Simulation summary

According to transition-state theory on r2SCAN+rVV10, the reaction Si-C + CH3OH → Si-OCH3 + H-C of one molecule with one Si-C bond in a-SiCN:H with 39 at.% H (modeled as Si36N22C28H54) (a single 1.96 Å bond, picked for its low TS energy, between the attacked Si (bound to 1 N, 3 C) and the leaving C (bound to 1 H, 3 Si, angles to the bond 102°, 111°, 121°)) (remark: not checked against measurements; the glass is a bond-switching model; no tunnelling or back reaction) has a log₁₀(k0/s⁻¹) at 900 °C, with the zero-point term absorbed into the prefactor k0 of 11.8.
At the transition-state theory on r2SCAN+rVV10 level, the reaction Si-O + HBr → Si-Br + H-O of one molecule with one Si-O bond in porous carbon-doped oxide (SiCOH) with a methyl-to-silicon ratio of 2:3 (Si27C18O45H54 supercell) (one site picked for a low-lying TS, d(Si–O) = 1.64 Å, ∠Si–O–Si = 128°, attacked Si bound to 3 O + 1 C, leaving O to 2 Si) (remark: not checked against measurements; the glass is a bond-switching model; rough, as the saddle's unstable mode wasn't resolved; no tunnelling or back reaction) shows a log₁₀(k0/s⁻¹) at 25 °C, with the zero-point term absorbed into the prefactor k0 of 10.7, a log10 of the first-order rate constant in s⁻¹ at 400 °C for a molecule adjacent to the bond of 3.1, a lg r at 400 °C (reaction frequency r per bond in s⁻¹, gas uptake equilibrated at 1 bar) of -1.5, a log₁₀(k0/s⁻¹) at 400 °C, with the zero-point term absorbed into the prefactor k0 of 11.2, a log10 of the first-order rate constant in s⁻¹ at 900 °C for a molecule adjacent to the bond of 6.6 and a lg r at 900 °C (reaction frequency r per bond in s⁻¹, gas uptake equilibrated at 1 bar) of 1.3.
According to transition-state theory on r2SCAN+rVV10, the reaction Si-O + NH3 → Si-NH2 + H-O of one molecule with one Si-O bond in borophosphosilicate glass (Si28B6P4O75, B:P:Si = 3:2:14) (one representative site, d(Si–O) = 1.61 Å, ∠Si–O–Si = 150°, attacked Si bound to 4 O, leaving O to 2 Si) (remark: not checked against measurements; the glass is a bond-switching model; other bonds change too; includes the molecule's move from another atom, where it may react more easily; no tunnelling or back reaction) has a log₁₀(k0/s⁻¹) at 25 °C, with the zero-point term absorbed into the prefactor k0 of 15.3, a log10 of the first-order rate constant in s⁻¹ at 400 °C for a molecule adjacent to the bond of -2.6, a log₁₀(k0/s⁻¹) at 400 °C, with the zero-point term absorbed into the prefactor k0 of 14.0, a log10 of the first-order rate constant in s⁻¹ at 900 °C for a molecule adjacent to the bond of 4.1 and a log₁₀(k0/s⁻¹) at 900 °C, with the zero-point term absorbed into the prefactor k0 of 13.6.
At the transition-state theory on r2SCAN+rVV10 level, the reaction Si-O + HCl → Si-Cl + H-O of one molecule with one Si-O bond in glassy SiO2 (single 1.62 Å bond picked for low TS energy, attacked Si 4-fold coordinated by O, leaving O 2-fold coordinated by Si, bond angle at that O 128°) (remark: not checked against measurements; a learned potential made the glass; the highest of 2 saddles; rough, as the saddle's unstable mode wasn't resolved; a higher saddle may lie on the way; no tunnelling or back reaction) shows a log₁₀(k0/s⁻¹) at 900 °C, with the zero-point term absorbed into the prefactor k0 of 10.3.
At the transition-state theory on r2SCAN+rVV10 level, the reaction Si-O + H2 → Si-H + H-O of one molecule with one Si-O bond in amorphous SiOCN containing 11 atomic percent hydrogen (modeled as Si40O40N18C10H14) (at one 1.66 Å bond picked for a low product, with the attacked Si bonded to 2 O, 1 N and 1 C, and the leaving O to 2 Si at an angle of 172° to the bond) (remark: not checked against measurements; the glass is a bond-switching model; no tunnelling or back reaction) shows a log₁₀(k0/s⁻¹) at 900 °C, with the zero-point term absorbed into the prefactor k0 of 11.8.
At the transition-state theory on r2SCAN+rVV10 level, the reaction Si-CH3 + H2O → Si-OH + CH4 of one molecule with one Si-CH3 bond in non-crystalline SiC hydrogenated to 42 at.% H (cell formula Si40C44H60) (at one typical 1.88 Å bond of the attacked SiC4 unit, leaving-group C attached to 3 H and 1 Si, its other bonds at 106°, 108° and 120° to this one) (remark: not checked against measurements; the glass is a bond-switching model; no tunnelling or back reaction) shows a log₁₀(k0/s⁻¹) at 25 °C, with the zero-point term absorbed into the prefactor k0 of 14.5, a log10 of the first-order rate constant in s⁻¹ at 400 °C for a molecule adjacent to the bond of -5.1, a lg r at 400 °C (reaction frequency r per bond in s⁻¹, gas uptake equilibrated at 1 bar) of -10.7, a log₁₀(k0/s⁻¹) at 400 °C, with the zero-point term absorbed into the prefactor k0 of 13.3, a log10 of the first-order rate constant in s⁻¹ at 900 °C for a molecule adjacent to the bond of 2.4 and a lg r at 900 °C (reaction frequency r per bond in s⁻¹, gas uptake equilibrated at 1 bar) of -3.7.
At the transition-state theory on r2SCAN+rVV10 level, the reaction Si-C + H2O → Si-OH + H-C of one molecule with one Si-C bond in CH2-bridged OSG (SiCOH) with CH2 at 25% of the bridging sites (modeled as Si32C16O48H32) (a single 1.86 Å bond, picked for its low TS energy, between the attacked Si (bound to 3 O, 1 C) and the leaving C (bound to 2 H, 2 Si, angles to the bond 110°, 110°, 112°)) (remark: not checked against measurements; the glass is a bond-switching model; no tunnelling or back reaction) shows a log₁₀(k0/s⁻¹) at 25 °C, with the zero-point term absorbed into the prefactor k0 of 12.9, a log10 of the first-order rate constant in s⁻¹ at 400 °C for a molecule adjacent to the bond of -3.2, a lg r at 400 °C (reaction frequency r per bond in s⁻¹, gas uptake equilibrated at 1 bar) of -5.8, a log₁₀(k0/s⁻¹) at 400 °C, with the zero-point term absorbed into the prefactor k0 of 11.7, a log10 of the first-order rate constant in s⁻¹ at 900 °C for a molecule adjacent to the bond of 2.8 and a lg r at 900 °C (reaction frequency r per bond in s⁻¹, gas uptake equilibrated at 1 bar) of -1.0.